DFT results

At the PBEsol level, Al in place of Hf at the (101) twin boundary in m-HfO₂ (defect charge -1, 1 atom per 0.82 nm² of GB plane) (remark: not checked against measurements; no finite-size charge correction) shows an impurity segregation energy at the most favourable site with respect to a substitutional lattice site in bulk HfO₂ (negative = exothermic) of -0.55 eV.